Simulation summary

DFT-r2SCAN gives the Mg2SnGeSb4 (102) surface (I-4) a γ_surf of 0.53 J/m2.
DFT-r2SCAN predicts that the (0001) surface of Y3C2Cl (P-3m1) (remark: may be polar) has a γ_surf of 0.98 J/m2.
DFT-PBEsol predicts that the (10-10) surface of Ti2NbC2N (P63/mmc) has a γ_surf of 2.40 J/m2.
DFT-r2SCAN predicts that the Sc2SiS (010) surface (Cmcm) has a γ_surf of 0.55 J/m2.
r²SCAN+rVV10 predicts that the NiPtS2Br2 (0001) surface (P-3m1) has a γ_surf of 0.15 J/m2.
DFT-r2SCAN predicts that the Ti2Be3Ge (10-12) surface (P63/mmc) has a γ_surf of 2.17 J/m2.
DFT-r2SCAN gives the V3MoN4 (001) surface (P-4m2) a γ_surf of 1.30 J/m2.
r²SCAN+U predicts that the Tl2NiMnO6 (0001) surface (R3) has a γ_surf of 0.81 J/m2.